Computed values

| Crystal | Case | Theory | Remark | ΔE_ads, reactive, from the gas phase (exothermic < 0) [eV] |
|---|---|---|---|---|
| BCl3 adsorbate on a clean amorphous HfO2 substrate | coverage 0.84 per nm², reacted: split into BCl2 (on Hf and O) and Cl (on Hf), 1 B-Cl bond opened | RPBE-D3//r2SCAN+rVV10 | not checked against measurements; one small patch, and a learned potential made the glass; other products may be lower | -2.71 |